| crystal | functional | remark | thermochemical threshold energy at 0 K [eV] |
|---|---|---|---|
| gas-phase dissociative ionization e⁻ + TeEtF → TeF + C2H5⁺ + 2 e⁻ | CCSD(T)//ωB97X-D3(BJ) | not checked against measurements | 10.33 |
| formation of the HfF(NH3)⁺/F⁻ ion pair in electron collisions with free HfF2(NH3) molecules | r2SCAN-D4//ωB97X-D3(BJ) | not checked against measurements; the spin-orbit correction may lower a closed shell slightly too much | 9.35 |